First-principles data

* aqueous reaction H2O + H8Si4 (SMILES [SiH2]1[SiH2][SiH2][SiH2]1) → SiH2(OH)(SiH2SiH2SiH3), undissociated molecules at 1 mol/L in pure water, no explicit solvent: DLPNO-CCSD(T)/CBS//B3LYP-D4 plus ωB97M-V/SMD solvation (remark: checked against only a few measurements) Gibbs energy of reaction at 25 °C -89.4 kJ/mol